{"formula": "4H-SiC", "case": "Mn_{Si} defect, 4H polytype, charge 0, spin 3/2, on the hexagonal site of Si, about C3v symmetry, nucleus: Mn with 4 C at 1.96 to 2.00 Å, part of the defect and with the most spin", "xc": "PBEsol on HSE06 geometries", "remark": "not checked against measurements; may be spin-contaminated", "⁵⁵Mn quadrupole coupling constant CQ [MHz]": -82.0}
{"formula": "wurtzite GaN", "case": "Mn_{Ga} defect, charge +2, spin 1, about C3v symmetry, nucleus: Mn with 4 N at 1.81 Å, part of the defect and with the most spin", "xc": "DD-PBE0 on HSE06 geometries", "remark": "not checked against measurements", "⁵⁵Mn quadrupole coupling constant CQ [MHz]": 3.64}
{"formula": "monoclinic HfO2", "sg": "P21/c", "case": "Mn on Hf's site, charge -1, spin 2, about C1 symmetry, nucleus: Mn with 6 O at 1.88 to 2.26 Å, part of the defect and with the most spin", "xc": "r2SCAN on HSE06 geometries", "remark": "not checked against measurements", "⁵⁵Mn quadrupole coupling constant CQ [MHz]": -50.3}
{"formula": "beta-Si3N4", "case": "Mn_{Si} defect, charge -1, spin 2, about Cs symmetry, nucleus: Mn with 4 N at 1.85 to 1.93 Å, part of the defect and with the most spin", "xc": "r2SCAN on HSE06 geometries", "remark": "not checked against measurements; the sign means little, as η is near 1", "⁵⁵Mn quadrupole coupling constant CQ [MHz]": 84.8}
{"formula": "diamond cubic Si", "case": "Mn_{Si} defect, charge 0, spin 3/2, about C3v symmetry, nucleus: Mn with 4 Si at 2.42 to 2.48 Å, part of the defect and with the most spin", "xc": "PBEsol on HSE06 geometries", "remark": "not checked against measurements; may be spin-contaminated; rough, as it's sensitive to the k-mesh", "⁵⁵Mn quadrupole coupling constant CQ [MHz]": -61.9}